Simulation summary

According to r2SCAN meta-GGA, B in Pnnm has a κ_L along the highest-κ direction at 300 K (r2SCAN, BTE) of 61.87 W/(m·K).

According to r2SCAN+rVV10, gold tin fluoride (Au₂SnF₈) in P-1 has a κ_L along the highest-κ direction at 300 K (r2SCAN, BTE) of 2.18 W/(m·K).

According to r2SCAN meta-GGA, Al₄SiC₄ in Pnma has a κ_L along the highest-κ direction at 300 K (r2SCAN, BTE) of 20.40 W/(m·K).

According to r2SCAN meta-GGA, ZnGaAsS in R3m has a κ_L along the highest-κ direction at 300 K (r2SCAN, BTE) of 20.43 W/(m·K).

At the r2SCAN meta-GGA level, tetragonal BaMoO₄ shows a κ_L along the highest-κ direction at 300 K (r2SCAN, BTE) of 2.75 W/(m·K).

According to r2SCAN meta-GGA, ordered Cd₀.₈Zn₀.₂S in R3m has a κ_L along the highest-κ direction at 300 K (r2SCAN, BTE) of 7.93 W/(m·K).

At the r2SCAN meta-GGA level, thiogallate-type CdAl₂Se₄ shows a κ_L along the highest-κ direction at 300 K (r2SCAN, BTE) of 5.03 W/(m·K).

According to r2SCAN+rVV10, Zn4Se3S in I-42m (temperature: 300) has a κ_L along the highest-κ direction at 300 K (r2SCAN, BTE) of 17.55 W/(m·K), a directionally averaged lattice thermal conductivity κ_l at 300 K for a monoisotopic composition (Peierls–Boltzmann equation, r2SCAN) of 17.80 W/(m·K), a four-phonon contribution to the total scattering rate of heat-carrying phonons at 300 K (BTE, r2SCAN) of 15.0 %, a Λ_50 at 300 K (phonon BTE, r2SCAN) of 290.4 nm, a lattice thermal conductivity κ_a at 300 K from r2SCAN BTE calculations of 16.86 W/(m·K) and a b-axis κ_l at T = 300 K obtained by solving the BTE with the r²SCAN functional of 16.86 W/(m·K).